{"compound": "CuInSn", "space_group": "P42/mmc", "method": "optB86b-vdW", "ΔH_f [eV/atom]": -0.01}
{"compound": "Cd₂SnGeN₄", "space_group": "I4̄, #82", "method": "B3LYP", "remark": "without LO-TO splitting", "top zone-centre optical mode [1/cm]": 714}
{"compound": "InAlSb₂", "space_group": "R3m, #160", "method": "HSEsol", "calculated lowest direct band-gap energy E_dir [eV]": 0.954}
{"compound": "LaAuZn2Sn", "space_group": "I4mm", "method": "SevenNet-l3i5 (machine-learned potential)", "volume [A^3/atom]": 22.8}
{"compound": "Mg₂STe", "space_group": "P3m1, #156", "method": "r²SCAN", "remark": "without LO-TO splitting", "top zone-centre optical mode [1/cm]": 369}
{"compound": "Mg₂Zn₃Al", "space_group": "R3̄m, #166", "system": "-1.6% biaxial strain in the (0001) plane", "method": "r²SCAN", "remark": "doubtful", "ΔE vs. the undeformed cell [meV atom⁻¹]": 3.141}
{"compound": "Mg3Hg3Se2S4", "space_group": "Cm", "method": "PBEsol", "bulk modulus B_0 [GPa]": 54}
{"compound": "Au₂GaAlSe₄", "space_group": "I4̄2m, #121", "method": "HSE06", "calculated electronic band gap [eV]": 0.39}